First-principles data

* Fe5SiB2 in I4/mcm, (211) surface: DFT (r2SCAN) surface energy per unit area 2.46 J/m²
* cubic ZnBe<sub>3</sub>Te<sub>4</sub> in No. 215, (1 1 0) facet: r2SCAN+rVV10 surface energy per unit area 0.53 J/m²
* orthorhombic ZnBe<sub>2</sub>Te<sub>3</sub> in No. 44, (1 0 0) facet: DFT (r2SCAN) surface energy per unit area 0.39 J/m²
* B2 HfCo in No. 221, (2 1 0) facet: DFT (r2SCAN) surface energy per unit area 2.52 J/m²
* orthorhombic SrCaMgAs<sub>2</sub> in No. 36, (0 0 1) facet: r2SCAN+rVV10 (remark: may be polar) surface energy per unit area 0.84 J/m²
* orthorhombic Mn<sub>2</sub>Pd<sub>3</sub> in No. 63, (1 3 1) facet: DFT (r2SCAN) surface energy per unit area 1.66 J/m²
* Mn13Fe3 in Amm2, (122) surface: DFT (r2SCAN) surface energy per unit area 1.86 J/m²
* Hf2Ga in I4/mcm, (103) surface: DFT (r2SCAN) surface energy per unit area 2.17 J/m²
* orthorhombic LaNiGa in No. 62, (2 0 1) facet, NSP calculation: DFT (r2SCAN) surface energy per unit area 1.11 J/m²
* tetragonal MnAl<sub>3</sub> in No. 136, (3 1 4) facet: DFT (r2SCAN) surface energy per unit area 1.57 J/m²
* tetragonal Fe<sub>3</sub>Co<sub>4</sub>Si in No. 139, (1 0 1) facet: DFT (r2SCAN) surface energy per unit area 2.75 J/m²
* rhombohedral perovskite PrNiO<sub>3</sub>, (10-17) facet: DFT (r2SCAN) surface energy per unit area 1.54 J/m²
* orthorhombic Zn<sub>2</sub>VO<sub>4</sub> in No. 74, (0 0 1) facet: DFT (r2SCAN) surface energy per unit area 0.70 J/m²
* monoclinic NiTeO<sub>4</sub> in No. 14, (1 1 -1) facet: r2SCAN+U surface energy per unit area 1.07 J/m²
* GeTe2 in I-42d, (100) surface: r2SCAN+rVV10 surface energy per unit area 0.39 J/m²
* rock-salt PbTe, (1 1 0) facet: r2SCAN+rVV10 surface energy per unit area 0.44 J/m²
* orthorhombic Hf<sub>3</sub>TiN<sub>4</sub> in No. 65, (0 2 1) facet: DFT (r2SCAN) surface energy per unit area 1.59 J/m²
* tetragonal Cs<sub>3</sub>CoF<sub>5</sub> in No. 140, (1 0 0) facet: DFT (r2SCAN) surface energy per unit area 0.28 J/m²
* LiPbCl3 in Cmcm, (130) surface: r2SCAN+rVV10 surface energy per unit area 0.30 J/m²
* cubic CuAlCr<sub>4</sub>S<sub>8</sub> in No. 216, (1 1 0) facet: DFT (r2SCAN) surface energy per unit area 0.93 J/m²
* rhombohedral SrCd(CO<sub>3</sub>)<sub>2</sub> in No. 148, (10-14) facet: DFT (r2SCAN) surface energy per unit area 0.41 J/m²
* orthorhombic Cs<sub>3</sub>NaPb<sub>4</sub> in No. 63, (0 2 1) facet, differently terminated: DFT (r2SCAN) (remark: may be polar) surface energy per unit area 0.19 J/m²
* hexagonal BaIr<sub>2</sub>In<sub>3</sub> in No. 191, (10-11) facet: r2SCAN+rVV10 (remark: perhaps lowered by a distortion) surface energy per unit area 0.95 J/m²
* monoclinic Ti<sub>5</sub>Te<sub>8</sub> in No. 12, (2 0 -1) facet: DFT (r2SCAN) surface energy per unit area 0.40 J/m²